First-principles data

Crystal & System & Method & Remark & Result \\
\hline
an O vacancy with added 2 H near the interface of orthorhombic Hf0.5Zr0.5O2(100) on amorphous SiO2 & 1.9 Å into the amorphous SiO2 from interface 1 & HISS & one site in one model; the passivant doesn't stay bonded at the defect; the defect moves or rebonds away from this site; the same calculation in HSE06 missed its lab check & (+4/+2) charge transition level above the VBM of orthorhombic Hf$_{0.5}$Zr$_{0.5}$O$_{2}$ 2.44 eV \\
oxygen-vacancy–fluorine complex near the interface of o-Hf$_{0.5}$Zr$_{0.5}$O$_{2}$(100) grown on a-Al$_{2}$O$_{3}$ & distance from interface 1 into the amorphous Al$_{2}$O$_{3}$: 0.0 Å & HSE & one site in one model; a metastable level; the glass itself may hold the carrier; this method missed its lab check & (+1/0) charge transition level above the VBM of orthorhombic Hf$_{0.5}$Zr$_{0.5}$O$_{2}$ 5.30 eV; (0/-1) charge transition level above the VBM of orthorhombic Hf$_{0.5}$Zr$_{0.5}$O$_{2}$ 5.27 eV \\